Simulation summary

1. Sr$_{2}$LaCu$_{9}$ in C2/m, Zn$_{\mathrm{Cu}}$ center (site 3 of 3), 1/27 substitution: DFT-PBEsol N(E) within ~0.4 eV of E$_{F}$ 0.525 states/eV per atom
2. Ru3CuAl4 in Pmmm, Zn substituting for Al (next to 6 Al and 8 Ru), 1 in 16: DFT (r2SCAN) N(E) within ~0.4 eV of E$_{F}$ 0.324 states/eV per atom
3. WAl12 in Im-3, Ti substituting for W, 1 in 4: r2SCAN+SOC N(E) within ~0.4 eV of E$_{F}$ 0.389 states/eV per atom
4. Sc$_{2}$Pd$_{2}$Pb in P4/mbm, In$_{\mathrm{Pb}}$ center, 1/6 substitution: hybrid DFT (HSE06) N(E) within ~0.4 eV of E$_{F}$ 0.433 states/eV per atom
5. hcp Ag in P63/mmc, Li substituting for Ag, 1 in 36: r2SCAN+SOC N(E) within ~0.4 eV of E$_{F}$ 0.267 states/eV per atom
6. Ti$_{6}$Pt$_{7}$Al$_{16}$ in Fm$\bar{3}$m, Si$_{\mathrm{Al}}$ center (13-fold site), 1/16 substitution: HISS N(E) within ~0.4 eV of E$_{F}$ 0.202 states/eV per atom
7. CrAl$_{8}$ in I4/mmm, Cr$_{\mathrm{Al}}$ (q = 0) center (next to 11 Al and 1 Cr), 27 atoms per supercell: hybrid DFT (HSE06) N(E) within ~0.4 eV of E$_{F}$ 0.367 states/eV per atom, DOS spin polarization near E$_{F}$ -3.52 %, largest local magnetic moment (spin contribution) 3.605 μ_B
8. HfZrVSe6 in R3: MS-B86bl (remark: doubtful) N(E) within ~0.4 eV of E$_{F}$ 0.454 states/eV per atom
9. Pt$_{4}$InP in P4/mmm, Pt$_{\mathrm{In}}$ (q = 0) center, 24 atoms per supercell: TM N(E) within ~0.4 eV of E$_{F}$ 0.423 states/eV per atom
10. YSc2Pd4Zn in R-3m, Lu substituting for Y, 1 in 4: r2SCAN+SOC N(E) within ~0.4 eV of E$_{F}$ 0.586 states/eV per atom
11. Ti$_{2}$ZnN in P6$_{3}$/mmc, Ru$_{\mathrm{Zn}}$ center, 1/8 substitution: SOGGA N(E) within ~0.4 eV of E$_{F}$ 0.632 states/eV per atom
12. Sc12ZrAl3 in P4/mmm, neutral Al vacancy (site 2 of 2), 32-atom cell: DFT (r2SCAN) N(E) within ~0.4 eV of E$_{F}$ 1.391 states/eV per atom